With rev-vdW-DF2, we obtain for the bimolecular surface reaction of RhCl(PF3)2 and BH2 adsorbates to Rh(PF3)2 and BH2Cl adsorbates on the (100) face of rhodium (remark: this method missed its lab check; a bond is so stretched that an adsorbate may be little more than its pieces; only an estimate, as no saddle converged; further bonds break past the saddle; the top lies below the separated reactants or products) an activation barrier with respect to the separately adsorbed reactants of 0.70 eV.
With optB88-vdW//rev-vdW-DF2, we obtain for the surface step Ru(CH2CHCHCH2)(CO)3* + O* → Ru(CH2CHCHCH)(CO)3* + OH* on an Ru(0001) slab carrying 10.1 preadsorbed O atoms per nm² (surface cell area 1.59 nm²) (remark: the same calculation in rev-vdW-DF2 missed its lab check on clean surfaces' barriers; a ligand is bound by another atom than usual) an activation barrier with respect to the separately adsorbed reactants of 1.53 eV.
Calculations on the reaction cyclo[CCCH2CH2CH(O)CCH2CH]* + O* → cyclo[CCCH2CH2CH(O)CCHCH]* + OH* on Ir(100) with RPBE//rev-vdW-DF2 yield an activation barrier with respect to the separately adsorbed reactants of 1.14 eV.